Q: What does PET-OMAD-S (machine-learned potential) give for Zn substituting for Ge (4-fold site) in Ti2IrGe2 [C2/m] (1 in 12)?
A: The substitution energy is 0.66 eV.

Task: estimate the DFT-PBEsol result for neutral V$_{Si}$ (site 3 of 3) in Sn$_3$Ge$_2$Si$_3$ [P3m1] (32 atoms per supercell, pure elements as reference).
Answer: formation energy -0.35 eV

Q: What does DFT-HSE06 give for the (10-11) surface of Nb3W2Mo2 [R-3m] (11.5 Å film)?
A: The computed band gap is 0.00 eV.

Task: estimate the DFT-PBEsol result for Cd substituting for Sn in Pd9Sn2Bi [P4/mmm] (25% Cd) (remark: doubtful: the average over energy may be far from the value at the Fermi level itself, and can even change the other way).
Answer: density of states within about 0.4 eV of the Fermi level 0.441 states/eV per atom

Q: What does DFT-r2SCAN give for Mg$_{Zn}$ in Zr$_4$ZnN$_3$ [P6$_3$/mmc] (1 of 6 replaced)?
A: The density of states within about 0.4 eV of the Fermi level is 0.387 states/eV per atom.

Task: estimate the DFT-PBEsol result for the (001) face of V$_2$TaNbO$_8$ [Immm] (film 10.0 angstroms in thickness).
Answer: surface energy 0.59 J/m2

Q: What does rVV10 give for TiCl3 [C2/c]?
A: The density of states within about 0.4 eV of the Fermi level is 0.545 states/eV per atom, the spin polarisation near the Fermi level is 86.97 % and the largest spin moment on one atom is 0.804 μB.

Q: What does SOGGA give for the (10$\bar{1}$0) face of Ta$_2$PtAl$_3$ [P6$_3$/mmc] (film 8.9 angstroms in thickness)?
A: The density of states within about 0.2 eV of the Fermi level is 0.669 states/eV per atom.

Q: What does MEAM (force field) give for the (001) face of PtCu [I4$_1$/amd] (film 20.9 angstroms in thickness)?
A: The surface energy is 2.01 J/m2.

Task: estimate the DFT-r2SCAN result for neutral H$_{i}$ in Y$_3$Pt$_{12}$Ga [P4/mmm] (32 atoms per supercell, pure elements as reference).
Answer: formation energy -0.03 eV

Q: What does DFT-PBEsol give for the (110) surface of Mg3PdIn [C2/m] (8.3 Å film)?
A: The surface energy is 0.89 J/m2.

Task: estimate the DFT (LDA) result for As$_{Se}$ (site 1 of 7) in In$_5$Ga$_3$TeSe$_7$ [Pm] (As doping level: 7.14%).
Answer: computed gap between filled and empty levels 0.000 eV

Task: estimate the mTASK result for Zr$_4$SeS$_7$ [R3m].
Answer: computed band gap 1.30 eV

Task: estimate the r2SCAN+rVV10 result for O$_{P}$ in Ti$_4$N$_2$PSb [P$\bar{6}$m2] (1 of 4 replaced).
Answer: substitution energy -1.93 eV

Q: What does HSE12s give for the (001) face of pyrite-type SnN$_2$ (film 12.7 angstroms in thickness)?
A: The computed band gap is 1.25 eV.

Q: What does HISS give for a neutral Mg vacancy (site 2 of 7) in Mg14NiSn [Amm2] (32-atom cell)?
A: The density of states within about 0.4 eV of the Fermi level is 0.316 states/eV per atom.

Task: estimate the vdW-DF2 result for Ga$_{Al}$ in Ba$_2$Pd$_6$AlAs [R$\bar{3}$m] (1 of 4 replaced) (remark: doubtful: it includes the strain energy of another functional's geometry).
Answer: substitution energy 0.66 eV

Q: What does DFT-r2SCAN give for Cl$_{I}$ in Tl$_6$SI$_4$ [P4/mnc] (1 of 16 replaced)?
A: The lattice constant a is 9.293 Å, the lattice constant c is 9.761 Å, the mean distance from the doped site to its 6 nearest neighbours is 3.290 Å and the change in volume per atom is -1.288 %.

Task: estimate the DFT-r2SCAN result for the (110) face of MnGa$_2$O$_4$ [C2/m] (film 8.6 angstroms in thickness) (remark: not the ground state).
Answer: net magnetic moment 0.71 μB/atom

Q: What does DFT-r2SCAN give for Ga$_{Sn}$ in MgTl$_2$SnTe$_4$ [I$\bar{4}$2m] (1 of 4 replaced)?
A: The lattice constant a is 8.561 Å, the lattice constant c is 7.198 Å, the mean distance from the doped site to its 4 nearest neighbours is 2.662 Å and the change in volume per atom is -2.365 %.

Task: estimate the DFT (LDA) result for a neutral Mo vacancy in MoCr4 [I4/m] (25-atom cell, Mo-rich) (remark: doubtful: it includes the strain energy of another functional's geometry).
Answer: formation energy 3.48 eV

Q: What does DFT (LDA) give for a sheet of Pb4S2TeSe (remark: doubtful: it includes the strain energy of another functional's geometry)?
A: The energy of mixing from Pb2SSe and Pb2STe as such sheets is 1.555 meV/atom.

Task: estimate the mBEEF result for La$_4$MgIn$_3$ [R$\bar{3}$m] (remark: doubtful: it includes the strain energy of another functional's geometry).
Answer: formation energy -0.52 eV/atom

Task: estimate the DFT (LDA) result for the (010) face of Ba$_3$SnCl$_2$ [Immm] (film 9.9 angstroms in thickness).
Answer: surface energy 0.50 J/m2